Computed values

Calculations on H2O adsorbed on O-precovered Rh(211) with 7.5 O atoms per nm² (1.07 nm² cell) with rev-vdW-DF2 yield a net adsorbate charge (Bader partitioning of the electron density) of 0.08 e, an adsorption-induced work function shift Δφ of -0.24 eV and a harmonic ν_max of the adsorbate of 3599 cm⁻¹.

Calculations on gaseous c-C5HF7 (name: 1,3,3,4,4,5,5-heptafluorocyclopentene) with G0W0@ωB97X-D3(BJ)//ωB97X-D3(BJ) yield an IE of occupied level 13, numbered from the top with degenerate levels merged of 19.1 eV, an IE of occupied level 14, numbered from the top with degenerate levels merged of 19.3 eV, an IE of occupied level 15, numbered from the top with degenerate levels merged of 19.7 eV and an IE of occupied level 16, numbered from the top with degenerate levels merged of 19.9 eV.

With optB88-vdW//rev-vdW-DF2, we obtain for the reaction AlH2(CH2CHCH2)* → AlH2* + CH2CHCH2* on Al-terminated Ni2Al3(10-11) (remark: the same calculation in rev-vdW-DF2 missed its lab check; the barrier may be too low, as DFT didn't follow the whole path) a reaction barrier measured from the adsorbed reactant of 0.34 eV and an ETS relative to the gas-phase reactant of -2.31 eV.

Calculations on CH2CCH(ads) → CH2C(ads) + CH(ads) on Mo/Si-terminated t-MoSi2(110) with rev-vdW-DF2 (remark: this method missed its lab check) yield a reaction barrier measured from the adsorbed reactant of 1.42 eV.

Calculations on an O atom (bonded to 1 Si at 1.60 Å and 1 Hf at 1.93 Å with an angle of 130°; 2.8 Å from the defect's centre; 2.4 Å into the amorphous SiO2 from the SiO2/HfO2 interface nearest the channel's lower face) at interstitial H (charge -1; 2.0 Å into the amorphous SiO2 from the Si0.75Ge0.25/SiO2 interface at the channel's lower face) in a stack of HfO2/SiO2 on (001) Si0.75Ge0.25 coherently strained to silicon with DFT-HSE06 (remark: one small model of the interface; the alloy is an ordered stand-in; atoms move off their sites) yield a net charge on O from ground-state IAO population analysis of -0.81 e.

With ωB97M-V//ωB97X-D3(BJ), we obtain for the gas-phase dissociative ionization e⁻ + SeMe(OSiMe3) → SeMe⁺ + OSiMe3 + 2 e⁻ (remark: not checked against measurements) a thermochemical threshold at 0 K of 11.60 eV.

Calculations on the protolytic elimination of HCl from ScH2Cl + H2 to form ScH3 in the gas phase with collision-limit rate theory on CCSD(T)//ωB97X-D3(BJ) (remark: the same calculation in ωB97M-V missed its lab check on rates; no saddle was found, and the real rate may be far lower) yield a log10 rate constant (upper bound, cm3 molecule-1 s-1, 100 °C, high-P limit) of -40.1, a log10 rate constant (upper bound, cm3 molecule-1 s-1, 200 °C, high-P limit) of -33.5, a log10 rate constant (upper bound, cm3 molecule-1 s-1, 300 °C, high-P limit) of -29.2 and a log10 rate constant (upper bound, cm3 molecule-1 s-1, 400 °C, high-P limit) of -26.1.

With PBEsol on r2SCAN geometries, we obtain for Bi_Si in Ni2Si [Pnma] (rich limits set by the pure elements or spontaneous vacancies, ignoring other compounds) (remark: not checked against measurements) a heat of solution of bulk bismuth at the Ni-rich limit of 1.94 eV and a heat of solution of bulk bismuth at the Si-rich limit of 3.82 eV.

With PBE0-D3(BJ)/SMD//B3LYP-D4 with no outer waters, we obtain for the aqueous conversion of [CuBr2(H2O)3] (square pyramidal, doublet) to [CuBr2(H2O)4] (octahedral, doublet) (balanced by liquid water) (remark: not checked against measurements) a change in standard Gibbs free energy at 25 °C of 13.6 kJ mol⁻¹.

Calculations on the reaction W(CO)5* → W(CO)4* + CO* (further dissociation; following W(CO)6 → W(CO)5* + CO*; the grafted W is bonded to three Al of the surface) on bare Al(111) surface (1.10 nm² cell) with r2SCAN+rVV10 (remark: not checked against measurements) yield a reaction barrier of 0.57 eV and an activation energy for the back reaction of 0.05 eV.

Calculations on CHOH adsorbed on (CH3)3CN-precovered Mo(110) with 1.7 (CH3)3CN per nm² (1.75 nm² cell) with optB88-vdW//rev-vdW-DF2 (remark: the same calculation in rev-vdW-DF2 missed its lab check on clean surfaces) yield a reaction energy to form it from the gases CH4, H2O and H2 of 0.94 eV.

Calculations on the Si-Si bond of the SiGe cluster model SiF3-Si(GeH3)3 undergoing oxidation by HO2⁻ in aqueous solution (3 further explicit waters, etchant at 1 mol/L, multistep oxidation) with ωB97M-V/SMD//B3LYP-D4 (remark: this method missed its lab check; no saddle was found, so a constrained structure stands in for it) yield a ΔE‡_el (separated reactants → TS1, Si-O bond formation) of -29.6 kJ mol⁻¹.